Calculated properties

r2SCAN gives Na2CdGe in P63/mmc a mass density of 4.05 g/cc, an energy relative to competing phases of -52 meV/atom, a cohesive energy per atom of 1.98 eV atom⁻¹ and a DOS at E<sub>F</sub> of 0.06 per eV per atom. r2SCAN predicts that Sc<sub>2</sub>Os<sub>5</sub>B<sub>4</sub> in Pbam has a mass density of 13.90 g/cc, an energy relative to competing phases of 11 meV/atom, a cohesive energy per atom of 7.20 eV atom⁻¹ and a DOS at E<sub>F</sub> of 0.15 per eV per atom.